DFT results

bare (111) face of copper, reaction Ru(dmbd)(CO)3 → Ru(dmbd)(CO)2* + CO* (Ru(dmbd)(CO)3 = tricarbonyl(2,3-dimethylbutadiene)ruthenium) at a full inhibitor layer of acetylacetone (enol) (bound by Hacac → C5H7O2* + ½ H2; 2.7 per nm²), 1.48 nm² periodic slab, gas held at 10 Pa / transition-state theory on r²SCAN+rVV10 (remark: not checked against measurements; the inhibitors move aside, over an unknown barrier; with estimated vibrations) / Arrhenius activation energy of the reaction from the adsorbed state at 250 °C 0.86 eV / log10 of the first-order pre-exponential factor for reaction of the adsorbed species in s⁻¹ at 250 °C 11.1 / common logarithm of the forward reaction rate coefficient (per second, from the adsorbed state) at 250 °C 2.8 / log10 of the back-reaction rate constant in s⁻¹ at 250 °C 11.7 / lg(rf / s⁻¹) per site, reverse reaction excluded, T = 250 °C -6.8